bare (-111) surface of monoclinic ZrO2, surface Zr atom (bonded to 6 O, and to C of the adsorbate; 1.4 Å below the adsorbate-free surface's top heavy atom) beside intact adsorbed Ru(EtCp)2, areal coverage of 0.75 per square nanometer by r²SCAN ΔSCF on r²SCAN+rVV10 geometries (remark: its lab check passed, but had no case like this; less sure for a transition metal in a compound) => core-level Zr 3d5/2 binding-energy shift (relative to the substrate's own line) 0.00 eV, initial-state part of the Zr 3d5/2 shift (relative to the substrate's own line) 0.07 eV, final-state (screening) part of the Zr 3d5/2 shift (relative to the substrate's own line) -0.07 eV